Calculated properties

gaseous ZnMe(hmds), name: (bis(trimethylsilyl)amido)(methyl)zinc
functional: ωB97X-D3(BJ)
zero-point vibrational energy (ZPVE): 7.229 eV

gaseous GaCl2(Me-amd)⁻, doublet, rearranged, anion of: dichloro(N,N'-dimethylacetamidinato)gallium
functional: ωB97X-D3(BJ)
zero-point vibrational energy (ZPVE): 3.646 eV

gaseous GeH3(CF3)⁻, doublet, anion of: (trifluoromethyl)germane
functional: ωB97X-D3(BJ)
remark: the ion is at best metastable
zero-point vibrational energy (ZPVE): 0.883 eV
lowest vibrational frequency in the harmonic approximation: 78 cm-1
highest harmonic frequency ω$_{max}$: 1997 cm-1

gaseous Re(OH)⁻, sextet, anion of: hydroxorhenium
functional: ωB97X-D3(BJ)
zero-point vibrational energy (ZPVE): 0.302 eV

gaseous Te(SiMe3)Cl⁺, doublet, cation of: chloro(trimethylsilyl)tellurium
functional: ωB97X-D3(BJ)
zero-point vibrational energy (ZPVE): 3.090 eV

gaseous GaMe3(NH3), name: amminetrimethylgallium
functional: ωB97X-D3(BJ)
zero-point vibrational energy (ZPVE): 3.951 eV

gaseous CH2Br2, name: dibromomethane
functional: ωB97X-D3(BJ)
zero-point vibrational energy (ZPVE): 0.781 eV
lowest vibrational frequency in the harmonic approximation: 176 cm-1
highest harmonic frequency ω$_{max}$: 3248 cm-1

gaseous SnF2(OH)2⁺, doublet, cation of: difluorodihydroxotin
functional: ωB97X-D3(BJ)
zero-point vibrational energy (ZPVE): 0.823 eV
lowest vibrational frequency in the harmonic approximation: 107 cm-1
highest harmonic frequency ω$_{max}$: 3721 cm-1

gaseous LaOCl⁺, doublet, cation of: chlorooxolanthanum
functional: ωB97X-D3(BJ)
zero-point vibrational energy (ZPVE): 0.065 eV

gaseous BCl2(OiPr)⁺, doublet, cation of: dichloro(isopropoxy)borane
functional: ωB97X-D3(BJ)
zero-point vibrational energy (ZPVE): 2.791 eV

gaseous MgI(OH), name: hydroxoiodomagnesium
functional: ωB97X-D3(BJ)
zero-point vibrational energy (ZPVE): 0.356 eV
lowest vibrational frequency in the harmonic approximation: 114 cm-1
highest harmonic frequency ω$_{max}$: 4086 cm-1

gaseous SiH3(iBu)⁺, doublet, cation of: isobutylsilane
functional: ωB97X-D3(BJ)
zero-point vibrational energy (ZPVE): 3.919 eV

gaseous ZrCl2(NH2)⁻, singlet, anion of: amidodichlorozirconium
functional: ωB97X-D3(BJ)
zero-point vibrational energy (ZPVE): 0.682 eV
lowest vibrational frequency in the harmonic approximation: 74 cm-1
highest harmonic frequency ω$_{max}$: 3643 cm-1

gaseous AsH2(NHMe), name: (methylamino)arsine
functional: ωB97X-D3(BJ)
zero-point vibrational energy (ZPVE): 1.932 eV

gaseous SnMe2(SiH3)⁻, singlet, anion of: dimethyl(silyl)tin
functional: ωB97X-D3(BJ)
zero-point vibrational energy (ZPVE): 2.562 eV

gaseous GaMe(vinyl)⁻, singlet, anion of: methyl(vinyl)gallium
functional: ωB97X-D3(BJ)
zero-point vibrational energy (ZPVE): 2.022 eV